Calculated properties

Bi3ScO6 [R-3], start: r²SCAN | GW (G0W0@r2SCAN) | theoretical energy gap 3.19 eV
monoclinic Bi₃S₆Sb(301) [P2₁/m] | r2SCAN+rVV10 | E_surf 0.38 J/m²